Computed values

- B2SO6 [I-42d]: DFT (r2SCAN) clamped-ion dielectric permittivity ε(∞) 2.70, lowest optical phonon frequency 107 cm⁻¹, highest zone-centre vibrational frequency including the LO shift 1375 cm⁻¹, width of the negative-permittivity region between 770 and 1250 cm⁻¹ 28 cm⁻¹
- NaLuO2 [R-3m]: r2SCAN, of the electrons alone, at long wavelengths index of refraction 1.850, Δn 0.210
- ZrRu2C [R-3m]: DFT (r2SCAN) magnetic moment per atom 0.00 Bohr magnetons per atom
- orthorhombic HfTaTc [Cmcm, #63]: anisotropic Eliashberg theory in PBEsol superconducting critical temperature Tc (anisotropic Migdal–Eliashberg) 1.1 K
- tetragonal LiTi2Zn2Al [P4/mmm, #123]: DFT (r2SCAN) volumetric mass density 4.76 g cm⁻³, ΔE vs. competing phases 30 meV/atom, E_coh 3.19 eV/atom, density of states at the Fermi level 0.36 per eV per atom
- tetragonal RbBiTi2O6 [P4/mmm, #123]: r2SCAN+rVV10 calculated smallest direct gap 2.69 eV
- hexagonal Y2BiIn3O9 [P63cm, #185]: hybrid DFT (HSE06) B (HSE06) 153 GPa, shear modulus calculated with the HSE06 hybrid functional 62 GPa, E (HSE06) 163 GPa
- tetragonal Ca2AgTa3O10 [I-4m2, #119]: DFT (r2SCAN) minimum CB to CB+1 separation ΔE_min around the CBM 0.26 eV, minimum energy spacing between the highest and second-highest valence bands near the band edge 0.00 eV, energy of the lowest opposite-spin conduction state above the conduction band minimum 0.00 eV, splitting between the spin-up and spin-down valence band maxima 0.00 eV